Calculated properties

With r2SCAN on HSE06 geometries, we obtain for the gold–selenium complex (Au_Si–Se_Si) in silicon (charge 0, spin 1/2, about Cs symmetry, nucleus: Si with 3 Si at 2.32 to 2.33 Å and 1 Au at 2.35 Å, 2.35 Å from the atom with the most spin) (remark: sensitive to the k-mesh; the isotropic part lacks core polarization) an isotropic ²⁹Si hyperfine coupling a of 22.7 MHz and an axial ²⁹Si hyperfine coupling b (A∥ = a + 2b) of 0.81 MHz. Calculations on the hafnium–oxygen complex (Hf_La–O_i) in A-lanthanum oxide (charge +1, at a 6-fold site of O, C1 symmetry) with PBEsol at r2SCAN's lattice yield a bond length O-O (at the defect) of 1.460 Å. With PBEsol ΔSCF on r2SCAN geometries, we obtain for the vacancy–vacancy complex (V_Al–V_O) in rhombohedral perovskite lanthanum aluminate (charge -3, atom: Al with 5 O at 1.91 to 1.92 Å, 1.9 Å from the defect) (remark: such values missed their lab check, which had only other elements) a core-level Al 2p binding-energy shift (relative to the perfect crystal) of -0.95 eV. Calculations on tungsten disulfide [P63/mmc, #194] (2H polytype, in tension along [0001], other stresses relaxed) with r2SCAN+rVV10 yield a gap between the layers (at 0% tensile strain) of 3.117 Å, a gap between the layers (at 1% tensile strain) of 3.177 Å, a gap between the layers (at 2.5% tensile strain) of 3.268 Å, a gap between the layers (at 5% tensile strain) of 3.421 Å, a gap between the layers (at 7.5% tensile strain) of 3.575 Å and a gap between the layers (at 8.8% tensile strain) of 3.653 Å. Calculations on the reaction O-H* + AlCl3 → O-AlCl2* + HCl (first ligand exchange) on hydroxylated m-HfO2(001) with 7.6 bridging OH groups per nm² (1.06 nm² cell) with ωB97M-V//r2SCAN+rVV10 (remark: not checked against measurements) yield an adsorption energy before reaction (negative if bound) of -3.02 eV, a reaction energy (from the separated reactants to the separated products) of -2.05 eV, a reaction energy (from the separated reactants to the separated products, at the best site found) of -2.55 eV, a reaction energy (from the separated reactants to the adsorbed products, before desorption) of -2.53 eV and a desorption energy of the gaseous product of 0.48 eV. Calculations on an In vacancy near the interface of Al2O3 on cation-terminated In0.5Ga0.5As(001) (3.3 Å into the In0.5Ga0.5As from interface 2, the lower cation-terminated (001) face of In0.5Ga0.5As against Al2O3, at a site bonded to 4 As) with TASK (remark: one site in one model; a metastable level in HSE06; the defect moves or rebonds away from this site; includes a wider rearrangement of the stack; the same calculation in HSE06 missed its lab check) yield a transition level above valence band of In0.5Ga0.5As (+1/0) of 0.15 eV. With r2SCAN+rVV10, we obtain for a Si atom (in Cl2H3N2Si; bonded to N and 2 Cl, and to N of the surface) of the adsorbed product of the step N-SiCl3* + N2H4 → N-SiCl2(NHNH2)* + HCl (earlier: SiCl4 binds at N-H and loses Cl as HCl) on (0001) face of beta-Si3N4 bearing 6.0 NH2 and 6.0 NH species per square nanometre (coverage 0.67 per nm²) (remark: the product may have lower forms) a bond length Si-N of 1.70 Å, a bond length Si-Cl of 2.07 Å, a bond length Si-N (to the surface) of 1.67 Å and a height above the adsorbate-free surface's top heavy atom of 1.6 Å. Calculations on the surface reaction Al(CH3)3(ads) + NiCl2(ads) → Al(CH3)3Cl(ads) + NiCl(ads) on Al-terminated NiAl(100) with rev-vdW-DF2 (remark: this method puts whole depositions too far uphill; a bond is so stretched that an adsorbate may be little more than its pieces) yield a reaction energy (each species adsorbed separately) of 0.07 eV. With DD-PBE0, we obtain for fluorine interstitial (F_i) in low-density amorphous InGaZnO4, density 4.75 g/cc (at a site where it rests at charge -1 as a fluoride ion, with F bonded to Zn at 1.96 Å, Zn at 2.29 Å, Fermi level at the conduction band minimum, against ½F2) (remark: a learned potential made the glass; not checked against measurements; one site in one model) a formation energy (charge -1) of -4.37 eV. With HSE, we obtain for scandium incorporated on the hafnium sublattice in zircon-type hafnium silicate (charge 0, spin 1/2, about C1 symmetry, nucleus: O with 1 Si at 1.59 Å, 1 Hf at 2.16 Å and 1 Sc at 2.31 Å, 2.52 Å from the atom with the most spin) (remark: a lower, rearranged state exists) a net p spin on the atom (in its PAW sphere) of 0.053 electrons. Calculations on vacancy-mediated iridium diffusion in zirconium carbide [Fm-3m, #225] (on C's site, paired with a vacancy of C) with RPBE on r2SCAN geometries (remark: the same calculation in r2SCAN missed its lab check) yield an activation energy of diffusion at a fixed vacancy concentration of 2.07 eV. With RPBE//rev-vdW-DF2, we obtain for the reaction CHCCCH* → 2 CHC* on Rh(100) (remark: not checked against measurements) a reaction energy (each species adsorbed separately) of -0.28 eV. Calculations on an N atom (in C6H18N3Zr; bonded to 2 C and Zr; one of 2 alike) of reacted Zr(NMe2)4 (split into C6H18FN3Zr (with F from the slab, on O and Si) and C2H6N (on Si)) on (101)-oriented α-cristobalite SiO2 with 4.9 × 10¹⁴ surface F atoms/cm² (coverage 0.61 per nm²) with PBEsol ΔSCF on r2SCAN+rVV10 geometries (remark: not checked against measurements; other products may be lower) yield a core-level N 1s binding-energy shift (relative to N bonded to 2 C and Zr in gaseous Zr(NMe2)4) of 1.25 eV. With DD-RSH-CAM, we obtain for Bi on In's site in In3AlAs4 [P-43m] (an ordered alloy) a distance from the Bi atom to its nearest neighbour, As (charge +2) of 2.70 Å and a displacement of the Bi atom from the lattice site (charge +2) of 0.00 Å. Calculations on Si/Ir(100) (single adatom) with transition-state theory on RPBE with r2SCAN+rVV10's prefactor (remark: the same calculation in r2SCAN+rVV10 missed its lab check on barriers; the prefactor is assumed, and may be tenfold off) yield a rate per path of exchange with a surface atom (25 °C) of 9.9e-06 s⁻¹, a rate per path of exchange with a surface atom (100 °C) of 0.040 s⁻¹, a rate per path of exchange with a surface atom (250 °C) of 510 s⁻¹ and a rate per path of exchange with a surface atom (400 °C) of 98000 s⁻¹. With ωB97M-V//ωB97X-D3(BJ), we obtain for the bimolecular gas-phase exchange SiH2I2 + SiCl(CH3)3 → SiH2ClI + SiI(CH3)3 a Eckart tunneling factor at the highest transition state (100 °C) of 1, a Eckart tunneling factor at the highest transition state (200 °C) of 1, a Eckart tunneling factor at the highest transition state (300 °C) of 1 and a Eckart tunneling factor at the highest transition state (400 °C) of 1. With r²SCAN, we obtain for an O atom (bonded to 3 In and 1 Zn; 2.44 Å from the defect) at an O vacancy (charge +2; the missing O was bonded to 2 In and 2 Zn; nearest metals Zn at 2.3 Å, Zn at 2.4 Å, In at 2.4 Å, In at 2.7 Å and Zn at 2.9 Å) in amorphous In-Zn oxide (In:Zn = 1:5) (remark: such values missed their lab check; a learned potential made the glass) a quadrupole coupling C_Q of ¹⁷O of -2.62 MHz and a field-gradient asymmetry η of 0.46. Calculations on NH2(ads) on Ti5Si3(0001), mixed Si–Ti termination (1.44 nm² cell) with RPBE//rev-vdW-DF2 (remark: not checked against measurements; the surface itself rearranges) yield a mean formation energy per adsorbate (14.6 per nm², against NH3(g) and H2(g)) of 0.34 eV. Calculations on an O atom (bonded to 1 In and 3 Zn; 3.73 Å from the defect) at an O vacancy with one H 2.5 Å away (charge -1; as H on metal; the missing O was bonded to 1 In and 3 Zn; the metals nearest to the vacant site are Zn at 1.5 Å, Zn at 1.7 Å, In at 2.1 Å, Zn at 2.1 Å and Zn at 3.1 Å) in amorphous oxide of In and Zn in the atomic ratio 1:3 with LAK on r2SCAN geometries (remark: such values missed their lab check; a learned potential made the glass; it may ionize in a larger cell; metals trap two of the electrons, and in HSE06 such forms are almost never as stable as charge +1) yield a quadrupole coupling C_Q of ¹⁷O of 3.04 MHz. With transition-state theory on HSE06//r2SCAN+rVV10 with r2SCAN+rVV10's prefactor, we obtain for a single Na adatom on bare Ge(100), with buckled dimers (p(2×2)) (remark: the same calculation in r2SCAN+rVV10 missed its lab check on barriers; it lies within the top layers, so is no ordinary adatom; may depend on the cell and k-mesh) a rate per path of hopping in the second easiest direction (25 °C) of 5.2e+08 s⁻¹, a rate per path of hopping in the second easiest direction (100 °C) of 2.5e+09 s⁻¹, a rate per path of hopping in the second easiest direction (250 °C) of 1.5e+10 s⁻¹ and a rate per path of hopping in the second easiest direction (400 °C) of 4.2e+10 s⁻¹. With DD-RSH-CAM, we obtain for manganese incorporated on the tantalum sublattice in orthorhombic tantalum(V) nitride (on the 8f site with 6 N neighbours at a mean 2.09 Å) (remark: a lower state may be missing; this method missed its lab check on levels) a zero phonon line (electron capture at charge -1) of 1.31 eV, a relaxation energy (electron capture at charge -1) of 0.70 eV, a mean phonon energy (electron capture at charge -1) of 71 meV, a lower bound on the Huang Rhys factor (electron capture at charge -1) of 9.8, a classical barrier to nonradiative capture (electron capture at charge -1) of 0.13 eV and an emission peak if radiative (electron capture at charge -1) of 0.61 eV. Calculations on the aluminum–molybdenum complex (Al_In–Mo_In) in bixbyite indium oxide [Ia-3, #206] (charge +2, spin 1/2, on the In site with 6 O at a mean 2.18 Å and the In site with 6 O at a mean 2.19 Å, about C1 symmetry) with HSE yield a net spin on all the Al atoms of 0.00 electrons, a net spin on all the In atoms of 0.03 electrons, a net spin on all the Mo atoms of 0.82 electrons and a net spin on all the O atoms of 0.15 electrons. Calculations on gaseous MoHI(CO)3 with ωB97X-D3(BJ) yield a dipole moment of 1.10 D. Calculations on Ta(CH3)3Cl2(a) → Ta(CH3)3Cl(a) + Cl(a) on Si-terminated TaSi2(10-12) predosed to a coverage of 17.7 Ta atoms/nm² (1.53 nm² cell) with optB88-vdW//rev-vdW-DF2 (remark: the same calculation in rev-vdW-DF2 missed its lab check on clean surfaces' barriers; the surface itself rearranges; it may split as it lands; the layer has a lower arrangement that the search missed; the barrier may be far too high, as the path may not begin at the reactant's lowest pose) yield an activation barrier from the adsorbed reactant of 0.43 eV.